Computed values

Q: What does DFT-PBEsol give for a neutral Ni vacancy (site 2 of 4) in HfNi9Si2 (P4/mmm) (48-atom cell)?
A: The density of states within about 0.4 eV of the Fermi energy is 0.568 states/eV per atom.

Q: What does DFT-r2SCAN give for a P-for-C substitution (P_C) (site 4 of 5) in WVTi3C5 (R3m) (site fraction 1/20)?
A: The density of states within about 0.4 eV of the Fermi energy is 0.281 states/eV per atom.

Task: estimate the DFT-PBEsol result for TlCdInBr6 (P312).
Answer: directionally averaged hole effective mass (harmonic mean) 0.705 mₑ, VRH shear modulus G 6.37 GPa, Young's modulus E in the Hill approximation 17.07 GPa, elastic constant C11 35.81 GPa and elastic constant C12 19.91 GPa

Q: What does v2-sregTM give for the (0 0 1) surface plane of AlTaB (Cmcm) (film thickness 7.7 Å)?
A: The calculated E_gap is 0.0 eV.

Q: What does DFT-PBEsol give for an Ag-for-Ru substitution (Ag_Ru) in Ru2B3 (P63/mmc) (site fraction 1/16)?
A: The substitution energy E_sub is 4.2 eV.

Q: What does DFT-PBEsol give for Ga2InSc3N6 (Amm2)?
A: The calculated largest energy gap near the Fermi level is 0.737 eV and the calculated energy separation between the highest filled and lowest empty states is 0.737 eV.

Q: What does AM05 give for Au2Nb (P6/mmm)?
A: The density of states within about 0.4 eV of the Fermi energy is 0.373 states/eV per atom.

Task: estimate the DFT-PBEsol result for Y4Ag (I4/mmm).
Answer: wavenumber of the lowest-lying optical phonon at the Brillouin zone centre (negative if imaginary) 70.19 cm-1

Task: estimate the MACE-MPA-0 (machine-learned potential) result for Al3GaPSb3 (Amm2).
Answer: VRH shear modulus G 27.85 GPa, Young's modulus E in the Hill approximation 71.81 GPa, Hill-averaged Poisson ratio 0.289 and HV (empirical estimate) 4.206 GPa

Q: What does DFT-HSE06 give for the (11-20) surface plane of cadmium metastannate (CdSnO3) (R3c) (film thickness 8.3 Å)?
A: The conduction band minimum below the vacuum level is 5.2 eV.

Task: estimate the DFT-r2SCAN result for the (0 0 1) surface plane of In3Au4Pd2 (C2/c) (film thickness 5.1 Å) (remark: doubtful).
Answer: density of states within about 0.2 eV of the Fermi energy 0.491 states/eV per atom

Task: estimate the DFT-HSE06 result for Sc8AgAu3Hg2Al2 (Cm).
Answer: atomic volume 20 A^3/atom

Task: estimate the DFT (LDA) result for the (0 0 1) surface plane of VTi3C3 (Cmcm) (film thickness 6.5 Å).
Answer: work function 4.4 eV

Task: estimate the DSH result for a Lu-for-Sr substitution (Lu_Sr) in K2NiF4-type distrontium titanate (site fraction 1/10).
Answer: calculated energy separation between the highest filled and lowest empty states 0.000 eV

Q: What does DFT-HSE06 give for a Li-for-Zn substitution (Li_Zn) (next to 5 Pd, 1 Ti and 8 Zn) in Zn3Pd2Ti (P4mm) (site fraction 1/12) (remark: doubtful)?
A: The total magnetic moment per cell is 3.784 μB.

Task: estimate the DFT-r2SCAN result for the (10-11) surface plane of Sn6Fe6Hf (P6/mmm) (film thickness 4.1 Å) (remark: not the ground state).
Answer: surface energy γ 1.0 J/m2

Task: estimate the DFT (LDA) result for aluminium monotelluride (AlTe) (Fm-3m).
Answer: atomic volume 24 A^3/atom

Task: estimate the SevenNet-l3i5 (machine-learned potential) result for Hf3C (P6322).
Answer: VRH shear modulus G 39.15 GPa, Young's modulus E in the Hill approximation 104.7 GPa, elastic constant C11 153.2 GPa, elastic constant C12 78.76 GPa, elastic constant C13 86.09 GPa and elastic constant C33 157.2 GPa

Q: What does DFT-PBEsol give for a Rh-for-Bi substitution (Rh_Bi) in rhombohedral AlBiO3 (site fraction 1/8)?
A: The substitution energy E_sub is 3.1 eV.

Q: What does DFT-PBEsol give for a Sb-for-Ge substitution (Sb_Ge) in Al2Cu9Ge (P4/mmm) (site fraction 1/4)?
A: The density of states within about 0.4 eV of the Fermi energy is 0.304 states/eV per atom.

Task: estimate the DFT (LDA) result for a neutral S antisite on the Te site (S_Te) (site 3 of 5) in Cd5MgSTe5 (P3m1) (relative to the pure elements, supercell of 36 atoms) (remark: doubtful: it includes the strain energy of another functional's geometry).
Answer: E_f -0.2 eV

Q: What does MVS give for the (110) surface of B2CS (I-42d) (7.3 Å film)?
A: The IP is 5.3 eV.

Q: What does DFT-r2SCAN give for a neutral Ti vacancy (V_Ti) (site 1 of 2) in Pt12CrTi3 (P4/mmm) (relative to the pure elements, supercell of 32 atoms)?
A: The E_f is 3.8 eV.

Q: What does r2SCAN+D3(BJ)-ATM give for Ba substituting for K (10-fold site) in K3PdH5 (P4/mbm) (1 in 12)?
A: The substitution energy E_sub is -0.2 eV.

Task: estimate the PET-MAD-S 1.6+D3(BJ) (machine-learned potential) result for Te2As2Se (R-3m).
Answer: atomic volume 27 A^3/atom

Task: estimate the DFT-PBEsol result for a neutral Se antisite on the Te site (Se_Te) (site 3 of 5) in Zn5CdSeTe5 (P3m1) (relative to the pure elements, supercell of 36 atoms).
Answer: E_f -0.4 eV

When Ag2K2GeSe4 (orthorhombic) is measured, the band gap is 2.0 eV.
Task: estimate the DD-r2SCANH result for Ag2K2GeSe4 (Fddd).
Answer: calculated largest energy gap near the Fermi level 2.379 eV and calculated energy separation between the highest filled and lowest empty states 2.379 eV

Task: estimate the PET-OMat-S (machine-learned potential) result for Pd2CoGe7Sb (P1).
Answer: maximum phonon frequency at Γ (simulation cell) 281.0 cm-1

Task: estimate the DFT-r2SCAN result for a Pb-for-In substitution (Pb_In) in HfIn2SiO7 (Cm) (site fraction 1/6).
Answer: total magnetic moment per cell 1 μB and highest spin moment of any atom 0.252 μB

Task: estimate the DFT-r2SCAN result for a Ge-for-vanadium substitution (Ge_V) in B2 RuV (Pm-3m) (12.5% Ge doping).
Answer: density of states within about 0.4 eV of the Fermi energy 1.269 states/eV per atom

Task: estimate the DFT-r2SCAN result for the (11-20) surface plane of CuNiCo4 (P3m1) (film thickness 7.4 Å).
Answer: work function 4.4 eV

Q: What does DFT-r2SCAN give for neutral interstitial H (H_i) in Al2YbSi2 (P-3m1) (30-atom supercell) (remark: doubtful: the average over energy may be far from the value at the Fermi level itself, and can even change the other way)?
A: The density of states within about 0.4 eV of the Fermi energy is 2.161 states/eV per atom.